Calculated properties

We ran DFT-r2SCAN on Ti_{i} diffusion in ZrB2 [P6/mmm, no. 191] and found that its Bader charge on Ti in the most stable configuration is 0.80 e, its magnetic moment of Ti in the lowest-energy state is 0 μB, its ground-state relaxation volume is 24.4 Å3, its shortest Ti-Zr distance in the lowest-energy state is 1.93 Å and its shortest Ti-B distance in the lowest-energy state is 2.12 Å.

When a Ba substitutional on Ga in zinc-blende GaSb [F-43m, no. 216] is calculated with G₀W₀@r2SCAN + r2SCAN+rVV10 relaxation energies (remark: an unsure finite-size correction; not converged with the cell's size; spin-orbit coupling matters here, and is left out; a charge may not be stable; not checked against measurements), the (+1/0) donor level above the valence band is 0.27 eV and the (0/−1) acceptor level above the valence band is 0.33 eV.

We ran DFT-r2SCAN on an extra Au atom in amorphous TaB2 (relaxed from the largest voids, mean over sites) (remark: not checked against measurements; a learned potential made the glass) and found that its E_sol vs. bulk Au is 2.11 eV.

We ran DFT-r2SCAN on (Li, Al) co-doped layered hexagonal ZnO with 4.17% Li and 4.17% Al on the cation sites, layers held flat (zero external stress, random alloy modelled by one Zn44Li2Al2O48 SQS) (remark: not checked against measurements) and found that its lattice constant a is 3.406 Å and its c-axis lattice parameter is 4.445 Å.

When bond cleavage in adsorbed CH3CHC yielding CH2CHC* + H* on the Mo/Si termination of tetragonal MoSi2(110) is calculated with harmonic transition-state theory on rev-vdW-DF2 (remark: this method missed its lab check on barriers), the lg(k_fwd/s⁻¹) at 200 °C is 6.0, the lg(k_fwd/s⁻¹) at 300 °C is 7.1, the lg(k_fwd/s⁻¹) at 400 °C is 7.9 and the log10 of the reverse rate constant in s⁻¹ at 300 °C, per site at unit coverages is 7.2.

When the reaction Si2H6* → SiH3SiH2* + H* on Si-terminated tetragonal WSi2(112) precovered with 6.4 Br per nm² (1.24 nm² cell) is calculated with RPBE//rev-vdW-DF2 (remark: the surface itself rearranges; the layer has a lower arrangement that the search missed; the saddle has no imaginary mode on a rigid slab; the saddle is mainly another motion than the bond's breaking; the reactant is unbound in this method, so this means little), the forward activation barrier from the adsorbed reactant is 1.77 eV.

When gaseous CCl (name: chloromethylidyne radical) is calculated with binary-encounter-Bethe (BEB) theory on G0W0 levels//ωB97X-D3(BJ) (remark: not checked against measurements), the ⟨σ_ion v⟩ for Maxwellian electrons at kT_e = 2 eV is 1.3e-16 m³/s, the ⟨σ_ion v⟩ for Maxwellian electrons at kT_e = 3 eV is 1e-15 m³/s, the ⟨σ_ion v⟩ for Maxwellian electrons at kT_e = 5 eV is 6.6e-15 m³/s and the ⟨σ_ion v⟩ for Maxwellian electrons at kT_e = 10 eV is 3.5e-14 m³/s.

When the surface reaction CH2CHCH(ads) + O(ads) → CHCHCH(ads) + OH(ads) on Ir(100) is calculated with optB88-vdW//rev-vdW-DF2 (remark: the same calculation in rev-vdW-DF2 missed its lab check), the Ea relative to separately adsorbed reactants is 1.04 eV.

When a surface Hf atom (bonded to 7 O, and to Cl of the adsorbate; 3.3 Å below the adsorbate-free surface's top heavy atom) beside intact adsorbed SiMe2Cl2 on OH-terminated amorphous HfO2 (6.7 OH nm⁻²) (adsorbed at a surface density of 0.84 × 10¹⁴ per cm²) is calculated with PBEsol ΔSCF on r2SCAN+rVV10 geometries (remark: its lab check passed, but had no case like this; one small patch, and a learned potential made the glass; at best metastable, as a reacted form is lower; a bond of the surface opens; less sure for a transition metal in a compound), the ΔEB(Hf 4f7/2) relative to the substrate line is 0.37 eV.

When interstitial hydrogen near the interface between HfSiO4 and Si(001) (0.6 Å into the Si from interface 1, the upper (001) face of Si against HfSiO4, bonded to 1 O at charge +1, bonded to 2 Hf at charge -1, Fermi level at the VBM of Si, against H2 molecules) is calculated with DFT-HSE06 (remark: one site in one model; not checked against measurements), the ΔEf, charge state 0 is 1.56 eV.

When the gas-phase dissociative ionization e⁻ + SnH(OMe)3 → Sn(OMe)3⁺ + H + 2 e⁻ is calculated with CCSD(T)//ωB97X-D3(BJ) (remark: not checked against measurements), the reaction threshold energy from thermochemistry at 0 K is 10.57 eV.

We ran harmonic transition-state theory on RPBE//rev-vdW-DF2 on the reaction Co(acac)2* → Co(acac)* + acac* on Si-terminated CoSi2(111) precovered with 2.7 N(CH3)2 per nm² (1.49 nm² cell, acac: acetylacetonate) (remark: may be too fast, as any rise to the separated fragments isn't counted; the reactant is unbound in this method, so this means little) and found that its lg(k_fwd/s⁻¹) at 200 °C is 13.0, its lg(k_fwd/s⁻¹) at 300 °C is 13.1 and its lg(k_fwd/s⁻¹) at 400 °C is 13.1.

We ran RPBE on Co [Fm-3m, no. 225] (tensile loading in the [100] direction, uniaxial stress state) and found that its true tensile stress at 1% strain is 1.64 GPa, its true tensile stress at 2.5% strain is 4.10 GPa, its true tensile stress at 5% strain is 8.07 GPa, its true tensile stress at 7.5% strain is 11.7 GPa, its true tensile stress at 10% strain is 15.5 GPa and its true tensile stress at 12.5% strain is 19.1 GPa.

We ran ωB97M-V/SMD//B3LYP-D4 on the intermediate in the aqueous cleavage of the Si-H bond of Si(OH)3-H by water (helped by H3PO4) (3 further explicit waters, etchant at 1 mol/L, associative path; at this point: adduct) and found that its Wiberg bond order (WBO) of the silicon–hydrogen bond to the leaving group is 0.84, its q_IAO(central Si) is 1.63 e and its intrinsic atomic orbital (IAO) charge of the departing hydrogen is -0.21 e.

When a surface Ti atom (bonded to 6 Si, and to O, Cl and Mo of the adsorbate; 0.1 Å above the adsorbate-free surface's top heavy atom) beside reacted MoOCl4 (split into Cl2Mo (on Si and Ti), O (on Si and Ti) and 2 × Cl (on Ti)) on clean (001) face of TiSi2 in the C54 structure (adsorbed at a surface density of 0.64 × 10¹⁴ per cm²) is calculated with r2SCAN ΔSCF on r2SCAN+rVV10 geometries (remark: its lab check passed, but had no case like this; the thin slab distorts; the surface is metastable, as it has a lower form; its calibration, in a metal, may not carry over; other products may be lower), the Ti 2p3/2 core-level binding energy (CLBE, Fermi-level reference, aligned to one measured peak) is 454.12 eV.

We ran DFT-r2SCAN on a Si dangling bond (backed by three Si, a centre of the Pb family) with N in place of the Si near the interface of Si2N2O/Si(001) interface (in the silicon, 0.9 Å away from interface 1) (remark: one site in one model; shallow levels aren't counted) and found that its equilibrium trap charge state with EF at Ev of Si is 0.00 e and its q at EF = E_CBM of Si is -1 e.

When a Ta substitutional on Cd in zinc-blende CdTe [F-43m, no. 216] (μ_tot(q = +2) = 1 μB, μ_tot(q = +1) = 2 μB) is calculated with DFT-HSE06 (remark: such energies were too low in their lab check), the vertical emission energy for radiative capture of an electron by the defect in charge state +2 is 0.77 eV, the vertical excitation energy from the defect level to the CBM, initial charge state +1 is 1.27 eV, the vertical emission energy for radiative capture of a hole by the defect in charge state +1 is 0.24 eV and the vertical photoionization energy for hole emission from charge state +2 is 0.74 eV.

We ran DFT-PBEsol on the band of the skeletal bend at CH bonded to two C (the 3rd highest in wavenumber of 4 such; one mode per cell) at the reacting site after the step O-H* + SiPh(OMe)3 → O-SiPh(OMe)2* + MeOH on hydroxylated α-Al2O3(0001), with 15.3 bridging OH per nm² (1.4 nm² cell) (remark: such values missed their lab check in r2SCAN+rVV10; the product may have lower forms) and found that its harmonic vibrational frequency is 608 cm⁻¹.

When Si–N bond scission in aqueous Si(CH3)(NH2)2-NHSiH3, a molecular model of SiCN, by H2O with the aid of NH3 (microsolvated by 3 extra waters, 1 mol/L etchant, associative route) is calculated with LC-ωPBE-D3(BJ)/SMD//B3LYP-D4 (remark: this method missed its lab check; the change with temperature is unreliable; ωB97M-V's Si-N barriers are far below those from measured etch rates), the log10 of the Eyring rate constant per bond (s⁻¹) at 80 °C and 1 M etchant is -0.4.

When interstitial H at the coincidence interface of C54 TiSi2(001) with N-terminated wurtzite AlN(000-1) (interfacial area of 0.79 nm² per solute, 4:9 surface-cell matching, rotated 0.1°, strains of 2.5% and 1.9% applied to AlN, a the shortest and c the longest lattice axis) is calculated with RPBE (remark: the same calculation in r2SCAN missed its lab check; an idealized interface, with no sites tried inside the AlN; on the faces it's nearly two separate defects; the conductor would break within itself first; the fracture surfaces are metastable), the Rice-Wang embrittlement energy per solute atom, signed negative for embrittlers and positive for cohesion enhancers, solute ending up on the TiSi2 fracture surface is -0.89 eV.

When the aqueous equilibrium [Ge(OH)6]²⁻ + C6H6O3 ⇌ [Ge(C6H5O3)(OH)5]²⁻ + H2O (ligand, in any protonation state: maltolate) is calculated with r2SCAN-D4/SMD//B3LYP-D4 with no outer waters (remark: not checked against measurements, and ωB97M-V/SMD's mean absolute error on binding constants is 9.3 log units), the logarithmic equilibrium constant log K at 25 °C is 2.3.

We ran CCSD(T) with measured sublimation enthalpies on the reaction Pt(CH3)2(cod)(g) + 11 H2(g) → Pt(s) + 10 CH4(g) (cod: 1,5-cyclooctadiene) and found that its heat of reaction at 298 K (ΔH) is -9.19 eV.

When one N2 molecule in amorphous Al3O3N (at one cell's bottleneck, in a ring of 5 Al, 1 N and 4 O atoms, centred 0.92 Å from the nearest atom of the undisturbed glass, closest contact N to O 2.19 Å, at the transition state) is calculated with r2SCAN+rVV10 (remark: a learned potential made the glass; bonds of the glass change; for the intact gas, which may also react with the glass; the gas is partly an ion, which semilocal DFT favours; one of the path's saddles is unconfirmed, so the barrier may be too low), the highest harmonic frequency from the guest-only partial Hessian is 2260 cm⁻¹, the 2nd highest harmonic frequency from the guest-only partial Hessian is 460 cm⁻¹, the 3rd highest harmonic frequency from the guest-only partial Hessian is 390 cm⁻¹, the harmonic wavenumber ν̃ of the 4th highest guest mode in a rigid glass matrix is 280 cm⁻¹ and the harmonic wavenumber ν̃ of the 5th highest guest mode in a rigid glass matrix is 240 cm⁻¹.

When an O atom (bonded to 4 In at 2.12 to 2.25 Å) in amorphous oxide of In and Ga in the atomic ratio 3:1 (undefected host, quenched structure no. 8) is calculated with r2SCAN with semicore states (remark: such values missed their lab check; a learned potential made the glass), the nuclear quadrupole coupling constant C_Q of ¹⁷O is 3.06 MHz.

We ran DFT-HSE06 on a P–vacancy defect pair (P_{Si}–V_{O}) in ZrSiO4 [I41/amd, no. 141] (charge 0, spin 1/2, about Cs symmetry, nucleus: O with 1 P at 1.63 Å and 2 Zr at 2.16 to 2.25 Å, 4.31 Å from the atom with the most spin, mean of 2 alike) and found that its Fermi contact hyperfine coupling a_iso of ¹⁷O is -28.5 MHz, its anisotropic part b of the ¹⁷O hyperfine interaction (A∥ = a_iso + 2b) is -3.42 MHz, its oxygen-17 quadrupole coupling constant (QCC) is -4.76 MHz, its electric field gradient asymmetry parameter is 0.60, its N↑ − N↓ in the atom's Voronoi cell is 0.022 electrons and its spin-up minus spin-down s occupation in the atom's PAW sphere is 0.003 electrons.

When a Ga atom (bonded to 4 O; 3.84 Å from the defect) at an O vacancy holding two H (charge +2; as one H on metal and a hydroxyl; the missing O was bonded to 1 In, 1 Ga and 1 Zn; nearest metals Ga at 2.0 Å, In at 2.2 Å, Zn at 2.2 Å, Ga at 3.2 Å and Ga at 3.8 Å) in amorphous oxide with a metal composition of In:Ga:Zn = 1:4:1 is calculated with LAK on r2SCAN geometries (remark: such values missed their lab check; a learned potential made the glass), the C_Q(⁷¹Ga) is 9.7 MHz.

We ran DFT-r2SCAN on a Zn atom (bonded to 4 O; 2.89 Å from the defect) at an O vacancy (charge +2; the missing O was bonded to 1 In, 1 Ga and 2 Zn; nearest metals Ga at 2.2 Å, Zn at 2.2 Å, Zn at 2.3 Å, In at 2.5 Å and Zn at 2.9 Å) in amorphous In-Ga-Zn oxide (In:Ga:Zn = 1:3:6) (remark: not checked against measurements; a learned potential made the glass; without the cell's charged background, about 0.2 eV higher per unit of positive charge; with the core hole its sign may differ) and found that its initial-state chemical shift of the Zn 1s binding energy from its mean in the defect-free film is -0.17 eV and its initial-state zinc 1s core-electron binding energy minus that of the same atom without the defect is 0.34 eV.

When SiH3Cl* dissociation into SiH2Cl* and H* on Si-terminated NiSi2(111) with 9.5 preadsorbed Cl atoms per nm² (1.15 nm² of surface per periodic cell) is calculated with r2SCAN+rVV10//rev-vdW-DF2 (remark: the same calculation in rev-vdW-DF2 missed its lab check on clean surfaces' barriers; the surface itself rearranges; the layer rearranges into a higher form than its reference, and a lower one may exist), the forward activation barrier from the adsorbed reactant is 1.92 eV, the activation barrier for the back reaction starting from separately adsorbed products is 1.27 eV and the saddle-point energy with respect to the gaseous reactant is 1.67 eV.

When a TiC/Hf0.5Zr0.5O2/TiC capacitor (polar Pca2_1 (001) film, (110) electrodes, short-circuited) (8 cation planes thick, ordered alloy, rock-salt TiC strained to fit the film, single domain, polarization counted from cubic fluorite) is calculated with PBEsol on r2SCAN+rVV10 geometries (remark: the same calculation in HSE06 missed its lab check; an electrode reconstructed; an interface reacted), the electron injection barrier at the electrode from which the polarization points away is 1.60 eV, the electron injection barrier at the electrode to which the polarization points is 1.09 eV, the p-type SBH (polarization away from the interface) is 2.44 eV and the hole SBH at the interface on the head side of the polarization vector is 2.95 eV.

When the reaction 6 AlH3(N(CH3)3)(g) + 1/3 Ru3(CO)12(g) → RuAl6(s) + 6 N(CH3)3(g) + 4 CO(g) + 9 H2(g) is calculated with RPBE//rev-vdW-DF2 (remark: this method missed its lab check, putting depositions too far uphill), the E_elec(products) − E_elec(reactants) is -0.71 eV, the ΔG_rxn (200 °C, each gas at 1 bar) is -8.91 eV, the ΔG_rxn (300 °C, each gas at 1 bar) is -10.48 eV and the ΔG_rxn (400 °C, each gas at 1 bar) is -12.07 eV.

When an O atom (neighbours Ga at 1.89 Å (which has 5 O), In at 2.14 Å (6 O), In at 2.21 Å (6 O), In at 2.37 Å (5 O)) in amorphous oxide with a metal composition of In:Ga:Zn = 3:1:2 (non-defective cell, melt-quench realization 7, spectrum broadened by 1 eV, photon energies calibrated using the experimental ZnO peak) is calculated with r2SCAN with a full core hole (remark: not checked against measurements; a learned potential made the glass), the cross section at the 1st of 3 maxima in the O K-edge NEXAFS spectrum is 1.02 Mb, the O K-edge absorption cross section at the 2nd of 3 peaks is 0.60 Mb and the O K-edge absorption cross section at the 3rd of 3 peaks is 0.85 Mb.

When the W interstitial in B-Nb2O5 is calculated with DFT-r2SCAN, the distance between W and its nearest neighbor O in the +2 charge state is 1.94 Å and the distance between W and its nearest neighbor O in the 0 charge state is 2.02 Å.